pyrite FeS2 by HSEsol -> cell length a 5.353 Å; vs expt.: a = 5.41 Å (pyrite)
tetragonal scheelite BiVO4, r2SCAN-optimized structure by HSE06 with spin-orbit coupling -> computed bandgap energy 3.10 eV